Calculated properties

Task: estimate the DFT-r2SCAN result for a neutral Nb-site vacancy ($\mathrm{V_{Nb}}$) in double perovskite Sr$_2$DyNbO$_6$ (in the niobium-rich limit).
Answer: formation energy 16.80 eV

Q: What does r2SCAN+U give for the (001) facet of Mg2 Ni1 O8 Ta2 in C2/c, monoclinic (terminated by a half layer of O over O, a half layer of O and O, from the bulk band edges)?
A: The ionization potential is 7.18 eV.

Task: estimate the DFT-r2SCAN result for the (110) facet of Ca2 O8 Rh3 in C2/m, monoclinic (terminated by O over O and Ca).
Answer: Rh magnetic moment (topmost sites, within atomic spheres) 0.39 μB

Q: What does DFT-r2SCAN give for an As-site vacancy adjacent to Si replacing As ($\mathrm{V_{As}}$–$\mathrm{Si_{As}}$) in cubic BAs (remark: Si_As–v_As(0) can rearrange into a lower defect; v_As(+1) can rearrange into a lower defect)?
A: The binding energy for $\mathrm{Si_{As}}$ (q = -1) + $\mathrm{V_{As}}$ (q = +1) -> ($\mathrm{Si_{As}}$–$\mathrm{V_{As}}$) (q = 0) (energy released on pairing) is 0.45 eV.

Task: estimate the DFT-r2SCAN result for the (001) surface of BaAg2SiS4 in I222 (ending in Ag over 2 S).
Answer: directionally averaged tensile surface stress 0.9 N/m

Q: What does DFT-HSE06 give for Cl on O's site in Zn2SnO4 in Cmmm (site 4g at 0.25 0 0)?
A: The (+1/0) charge transition level above the VBM is 2.47 eV and the (+1/0) charge transition level below the CBM is 0.01 eV.

Q: What does DFT-HSE06 give for a P-site vacancy ($\mathrm{V_{P}}$) in ordered BeSn$_{0.5}$Ge$_{0.5}$P$_2$ in I$\bar{4}$, tetragonal?
A: The (+1/0) charge transition level above the VBM is 0.65 eV, the (+1/0) charge transition level below the CBM is 0.98 eV, the (0/-1) charge transition level above the VBM is 1.13 eV and the (0/-1) charge transition level below the CBM is 0.50 eV.

Q: What does DFT-HSE06 give for the (101) facet of K2 Na3 P3 Si1 in Pnma, orthorhombic (terminated by Na over P, from the bulk band edges)?
A: The ionization potential is 3.33 eV.

Q: What does DFT-HSE06 give for the (001) facet of Cu2 Li2 O6 Te1 in C2/m, monoclinic (terminated by a half layer of Li over 2 O, pattern: 2 of 2 that end so, from the bulk band edges)?
A: The electron affinity χ is 1.67 eV.

Task: estimate the r2SCAN+rVV10 with HSE06 band edges result for N replacing As ($\mathrm{N_{As}}$) in As2 Ba1 Ge2 in P4$_2$mc, tetragonal (in the growth environment that most promotes this defect).
Answer: formation energy (E$_F$ = E$_g$/2) 1.67 eV

Task: estimate the r2SCAN+rVV10 with HSE06 band edges result for Si replacing Al ($\mathrm{Si_{Al}}$) in wurtzite AlSb.
Answer: number of unpaired spins in charge state +1 0.00, number of unpaired spins in charge state 0 1 and number of unpaired spins in charge state -1 0.00

Task: estimate the r2SCAN with HSE06 band edges result for In1 O6 Sr2 Ta1 in I4/m, tetragonal (remark: The perfect crystal gains by a distortion that a defect or a carrier set off in another calculation, so it is probably unstable at 0 K, and these numbers are for the undistorted form).
Answer: p-type Fermi-level pinning energy relative to the valence band maximum 1.91 eV and n-type Fermi-level limit below the conduction band edge 1.70 eV

Task: estimate the r2SCAN with HSE06 band edges result for Al replacing Be ($\mathrm{Al_{Be}}$) in ordered BeGeAs$_{1.5}$P$_{0.5}$ in C2, monoclinic.
Answer: (+1/0) charge transition level above the VBM 1.29 eV and (+1/0) charge transition level below the CBM 0.04 eV

Q: What does DFT-HSE06 give for the (21$\bar{3}$0) facet of Br3 Ni1 Rb1 in P6$_3$/mmc, hexagonal (terminated by a half layer of Br over Br (out of RbBr), Rb (out of RbBr), a half layer of Br, 2 Ni, 2 Br, RbBr, RbBr, 2 Br and 2 Ni, from the bulk band edges)?
A: The ionization potential is 7.08 eV.

Task: estimate the DFT-HSE06 result for F on O's site next to interstitial O in beta-Ga2O3 in C2/m (remark: the host may rearrange around F_O–O_i(+2)).
Answer: binding energy for Fermi level at the host's own trapped hole's level (energy released on pairing) -0.18 eV

Q: What does DFT-HSE06 give for O replacing F ($\mathrm{O_{F}}$) in F6 Pd1 Zn1 in R$\bar{3}$, rhombohedral?
A: The (+1/0) charge transition level above the VBM is 0.57 eV and the (+1/0) charge transition level below the CBM is 3.30 eV.

Task: estimate the r2SCAN with HSE06 band edges result for S replacing N ($\mathrm{S_{N}}$) in cubic BN (in the growth environment that most promotes this defect) (remark: further charges may be stable).
Answer: defect formation energy ΔH$_D$,q (q = +1, E$_F$ = E$_V$) 1.50 eV and defect formation energy ΔH$_D$,q (q = 0, E$_F$ = E$_V$) 7.18 eV

Task: estimate the r2SCAN with HSE06 band edges result for interstitial H in Pb3GeO5 in P21.
Answer: (+1/-1) charge transition level above the VBM 2.63 eV and (+1/-1) charge transition level below the CBM 0.68 eV

Q: What does DFT-HSE06 give for the (010) facet of ivsite (Na$_3$(HSO$_4$)(SO$_4$)) (terminated by a half layer of Na over O, from the bulk band edges)?
A: The electron affinity χ is -0.99 eV.

Task: estimate the DFT-HSE06 result for the (110) facet of As1 Ru1 Ta1 in F$\bar{4}$3m, cubic (terminated by As1 Ru1 Ta1 over As1 Ru1 Ta1, from the bulk band edges).
Answer: electron affinity χ 3.01 eV

Task: estimate the DFT-r2SCAN result for the (101) facet of scheelite-type NaReO$_4$ (terminated by Na over O, from the bulk band edges).
Answer: electron affinity χ 3.35 eV

Task: estimate the r2SCAN with HSE06 band edges result for Li replacing Ca ($\mathrm{Li_{Ca}}$) in As2 Ca1 O6 in P$\bar{3}$1m, trigonal (in the growth environment that most promotes this defect).
Answer: defect formation energy ΔH$_D$,q (q = +3, E$_F$ = E$_V$) 0.01 eV

Task: estimate the r2SCAN+rVV10 result for H2 I3 Rb1 in P$\bar{1}$, triclinic.
Answer: ΔE$_f$ -0.55 eV atom⁻¹

Q: What does DFT-HSE06 give for a randomly mixed alloy of Bi$_2$O$_2$Te$_{0.5}$Se$_{0.5}$ in I4/mmm, tetragonal (remark: The cell didn't keep the structure that is given, since the atoms of one kind of site moved 0.09 Å together, so its values are those of a distorted form)?
A: The theoretical E$_g$ is 0.82 eV.